DFT results

At the r2SCAN level, HfPd6Zn (space group P4/mmm) (+0.75% biaxial strain in the (001) plane) shows a volume of 15.2 Å³ per atom.